Calculated properties

Crystal & Symmetry & Case & Functional & Result \\
\hline
orthorhombic Ga$_{3}$Co$_{2}$Gd & Cmcm, orthorhombic & - & PBE+U & lattice constant a 9.373 angstrom; cell length b 7.748 angstrom; c lattice constant 5.330 angstrom \\
Ta6RhPt & P4/mmm & - & DFT (PBEsol) & D(E) averaged from about 0.2 eV below to about 0.2 eV above E$_{F}$ 0.824 states/eV per atom \\
TiPdSi2 & Pmn21 & +0.5% uniaxial strain along [001] & DFT (PBE) & D(E) averaged from about 0.2 eV below to about 0.2 eV above E$_{F}$ 0.414 states/eV per atom \\
rhombohedral Al$_{2}$Cu$_{3}$Ni$_{2}$ & R3m, rhombohedral & - & DFT (PBEsol) & lattice constant a 2.629 angstrom; c lattice constant 41.78 angstrom; density 7.212 g cm⁻³; mean nearest-neighbor separation 2.465 angstrom; shortest bond length from Al to its first coordination sphere 2.431 angstrom; first-shell Al bond distance (max.) 2.629 angstrom \\
hexagonal Ni$_{5}$Sr & P6/mmm, hexagonal & - & DFT (PBE) & magnetic moment per atom 0.35 Bohr magnetons per atom \\
cubic Laves phase Al$_{2}$Sr & - & - & r2SCAN meta-GGA & volume 23.5 Å3/atom \\
cubic Si$_{4}$Ge$_{3}$C & P$\bar{4}$3m, cubic & [111] axis strained uniaxially by +2% & GFN1-xTB (tight binding) & D(E) averaged from about 0.2 eV below to about 0.2 eV above E$_{F}$ 0.127 states/eV per atom; strain-induced change in total energy 3.477 meV/atom; tension-positive uniaxial stress 2.880 GPa \\
trigonal lanthanum yttrium oxide & P3m1, trigonal & - & DFT (PBE) & ΔE$_{f}$ -3.44 eV/atom \\